Q: What does PBE give for barium tellurite (P2$_{1}$/m)?
A: The net magnetization is 0.00 μB per atom.

Task: estimate the PBEsol result for RbAlMo2O8 (C2/m).
Answer: ρ 3.38 g/cm³

Task: estimate the r2SCAN result for Co$_{9}$U$_{4}$Ce$_{2}$B$_{4}$ (P6/mmm).
Answer: volume 12.9 A^3/atom

Q: What does r²SCAN+rVV10 give for VCr$_{2}$S$_{3}$ (P6$_{3}$/mcm)?
A: The ρ is 4.41 g/cm³, the signed distance to the hull of all other phases (positive above) is 37 meV atom⁻¹, the E$_{coh}$ is 4.62 eV atom⁻¹ and the electronic density of states at the Fermi level N(E$_{F}$) is 0.42 per eV per atom.